isolated slab with 6 metal-atom layers built from bulk ferroelectric Pca21 Hf0.5Zr0.5O2 in the (001) orientation, polar axis c, Hf and Zr in alternate planes, 1×2 cell, with 2 × (OH⁻ added on the positive face and H⁺ added on the negative face), doped with 1 La for Hf and 1 F for O per 53 Å² cell, dopants in the outermost cation layer at the polarization's positive face; PBEsol on r2SCAN+rVV10 geometries (remark: not checked against measurements); La dopant solution energy vs. hexagonal La2O3 and HF taken in and monoclinic HfO2 and H2O expelled -2.133 eV per La
isolated slab with 6 metal-atom layers built from bulk ferroelectric Pca21 ZrO2 in the (001) orientation, polar axis c, 1×2 cell, with 2 × (OH⁻ added on the positive face and H⁺ added on the negative face), doped with 1 La for Zr and 1 interstitial H per 53 Å² cell, dopants in the middle layers; PBEsol on r2SCAN+rVV10 geometries (remark: not checked against measurements; includes a rearrangement of a face); solution energy with chemical potentials set by H2O, hexagonal La2O3 and monoclinic ZrO2 -0.306 eV per La